DFT results

## orthorhombic IrPt2V3 (space group Imma, no. 74)
r²SCAN results
3d orbital population per V atom (occupied states): 3.9
occupied V 3d band centre relative to E_F: -2.04 eV
5d orbital population per Ir atom (occupied states): 7.9
occupied Ir 5d band centre relative to E_F: -3.63 eV
5d orbital population per Pt atom (occupied states): 8.8
occupied Pt 5d band centre relative to E_F: -4.38 eV

## YVSi (space group P4/nmm)
r²SCAN results
average Bader volume per Y atom: 17.3 Å³
average Bader volume per V atom: 12.9 Å³
average Bader volume per Si atom: 26.8 Å³

## rhombohedral Al12Ni6Sr (space group R-3m, no. 166)
r²SCAN results
calculated electronic band gap: 0.00 eV

## Ni2Rh4IrPt2 (space group C2/m)
r²SCAN results
average volume per atom: 13.6 Å3/atom